Computed values

At the hybrid DFT (HSE06) level, Cr4Ta3 in I4/mmm, tetragonal (at the lattice parameters of Ta3Nb4) shows a computed bandgap energy of 0.00 eV.